Calculated properties

Formula, Space group, System, Theory, Remark, A(⁹¹Zr) principal value (smallest in magnitude) [MHz], ⁹¹Zr hyperfine interaction tensor eigenvalue of second-largest magnitude [MHz], Zirconium-91 principal hyperfine coupling (largest in magnitude) [MHz]
monoclinic ZrO2, P21/c, "Cl on O's site next to Nb on Zr's site, charge +1, spin 1/2, on the O site with 3 Zr at a mean 2.09 Å, about C1 symmetry, nucleus: Zr with 7 O at 2.04 to 2.26 Å, 3.35 Å from the atom with the most spin", HSE06, hardly checked against measurements for such a metal; the isotropic part is numerically unsure by about 3 MHz; the isotropic part lacks core polarization, -10.7, -12.1, -12.9